Computed values

With r2SCAN meta-GGA, we obtain for an O atom (bonded to 3 In at 2.09 to 2.18 Å) in amorphous InGaZnO4 (defect-free, quenched sample 8) (remark: such values missed their lab check; a learned potential made the glass) a quadrupole coupling C_Q of ¹⁷O of 5.08 MHz and a field-gradient asymmetry η of 0.20.
With r2SCAN meta-GGA, we obtain for an O atom (bonded to 3 In and 1 Zn; 2.74 Å from the defect) at interstitial H (charge +1; as a hydroxyl; nearest metals In at 2.6 Å, In at 2.6 Å, Ga at 2.7 Å, In at 3.1 Å and Zn at 3.2 Å) in amorphous In-Ga-Zn-O (In:Ga:Zn = 10:1:1) (remark: such values missed their lab check; a learned potential made the glass) a quadrupole coupling C_Q of ¹⁷O of -2.09 MHz and a field-gradient asymmetry η of 0.80.